Computed values

With r2SCAN+rVV10 with HSE06 band edges, we obtain for TiSi2(010) (Cmcm)/tetragonal AlGaAs2(001) [zincblende (100)] (remark: this method failed a lab check: a barrier's change between two metals on one substrate) a φBn of 0.93 eV and a φBp of 0.82 eV.